DFT results

1. SnCaSrO4 (Pmc2_1): r2SCAN density 5.289 g/cm³, mean distance to the nearest neighbour 2.176 Å, lattice constant a 3.314 Å, lattice constant b 5.925 Å, lattice constant c 9.925 Å, mean distance from Ca to its 7 nearest neighbours 2.472 Å